We ran GGA-PBEsol on Ca2Au2Ga3Al [Cm] and found that its volume is 19.4 Å³/atom.
We ran TM on Ca2Ir3As4 [P4mm] (-1.5% [001] uniaxial strain) and found that its volume is 18.5 Å³/atom.
When BeCu2SiTe4 [I-42m] is calculated with r²SCAN, the volume is 25.1 Å³/atom.
We ran SevenNet-l3i5 (machine-learned potential) on Ti2WRuN4 [P-6m2] and found that its volume is 10.5 Å³/atom.